Simulation summary

compound, space group, theory, modulus of rigidity [GPa], E [GPa], ν, calculated density [g/cm^3], hydrostatic bulk modulus [GPa], universal anisotropy
Ba3Ag3In8, Immm, r2SCAN meta-GGA, 23.4, 59.2, 0.26, 7.04, 41.6, 0.69
scandium molybdenum carbide Sc2Mo2C3, "C2/m, monoclinic", r2SCAN meta-GGA, 118, 286, 0.22, 5.79, 155, 0.56